1. Ir2CoNi intermetallic [#119]: GGA-PBEsol formation energy 0.0 eV per atom
2. LaZnAlGaGe [#99], 1/1 SL: PET-OMat-S (machine-learned potential) formation energy -0.5 eV per atom
3. Sr3CaCuAgSb2 [#25], 1/1 SL: GGA-PBEsol formation energy -0.6 eV per atom
4. AlGaB2N3Sb [R3m], 2 + 2 superlattice: rev-vdW-DF2 formation energy -0.5 eV per atom
5. Nb3V3Ru2 [Amm2], 1 + 1 superlattice: GGA-PBEsol formation energy -0.2 eV per atom
6. TiNiGeSi [#6]: r²SCAN (remark: doubtful: it includes the strain energy of another functional's geometry) formation energy -0.4 eV per atom
7. MgSiAsP [#81], 2/2 SL: r²SCAN formation energy -0.5 eV per atom
8. scandium bismuth telluride (Sc3Bi2Te) [#164]: r²SCAN formation energy -1.0 eV per atom
9. HfTiCu3 intermetallic [#99], 1/1 SL: GGA-PBEsol formation energy -0.1 eV per atom
10. scandium indium gallium sulfide (Sc4InGaS2) [#187], 1/1 SL: GGA-PBEsol formation energy -1.3 eV per atom
11. zirconium copper silicide (ZrCuSi) [#62]: PET-OMat-S (machine-learned potential) formation energy -0.7 eV per atom
12. tantalum niobium boride (TaNbB3) [#12], 2/2 SL: GGA-PBEsol formation energy -0.8 eV per atom
13. Lu2MnNi2 intermetallic [#71]: N12 formation energy -0.3 eV per atom
14. RhAuIn4 intermetallic [#123]: DFT-LDA (remark: doubtful: it includes the strain energy of another functional's geometry) formation energy -0.3 eV per atom
15. LiLa2AuO2Te2 [#115]: HSE (remark: doubtful: it includes the strain energy of another functional's geometry) formation energy -2.2 eV per atom
16. Y2AuZn intermetallic [#51]: GGA-PBEsol formation energy -0.6 eV per atom
17. Ti4GaCuZn6 [P2/c], 2 + 2 superlattice: r²SCAN formation energy -0.3 eV per atom
18. LiPdAu [P-4m2], 2 + 2 superlattice: PET-MAD-S 1.6 (machine-learned potential) formation energy -0.3 eV per atom
19. La2Lu2Ge2O [I4/mmm]: DFT-LDA (remark: doubtful: it includes the strain energy of another functional's geometry) formation energy -1.5 eV per atom
20. Sc2HfTl intermetallic [#123]: DFT-LDA (remark: doubtful: it includes the strain energy of another functional's geometry) formation energy -0.2 eV per atom
21. MgYCuAsP [#156], 1/1 SL: MS-B86bl formation energy -0.9 eV per atom
22. CV2 [#164]: MS2 (remark: doubtful: it includes the strain energy of another functional's geometry) formation energy -0.5 eV per atom; vs experiment: CV2 (phase not stated): formation enthalpy = -146 kJ/mol (298 K)
23. Au2In2Bi intermetallic [#164]: rMS-RPBEl (remark: doubtful: it includes the strain energy of another functional's geometry) formation energy -0.2 eV per atom
24. manganese vanadium iron silicide (MnVFeSi) [#216], 1/1 SL: RPA@PBEsol (remark: not the ground state; doubtful: it includes the strain energy of another functional's geometry) formation energy -0.2 eV per atom
25. TaRhCuNi3 intermetallic [#160]: PET-OMat-S (machine-learned potential) formation energy -0.2 eV per atom
26. tantalum diselenide, ultrathin sheet: r2SCAN+rVV10 (remark: doubtful: it includes the strain energy of another functional's geometry) formation energy -0.8 eV per atom
27. Cr3Si [Pm-3n]: PET-OMat-S (machine-learned potential) formation energy -0.3 eV per atom; vs experiment: formation enthalpy = -141.5 kJ/mol (298 K)
28. Hf2Nb2C2SeS [#187], 1/1 SL: PET-OMAD-S (machine-learned potential) formation energy -1.1 eV per atom
29. ZrTiGe2O8 [#119], 1/1 SL: MACE-MPA-0 (machine-learned potential) formation energy -2.5 eV per atom
30. MgAl2Se2S2 [#81], 2/2 SL: r²SCAN formation energy -1.3 eV per atom
31. calcium magnesium sulfide (CaMg2S3) [#164]: HSE formation energy -1.8 eV per atom
32. tantalum niobium nitride (TaNbN2) [#25], 1/1 SL: GGA-PBEsol formation energy -1.4 eV per atom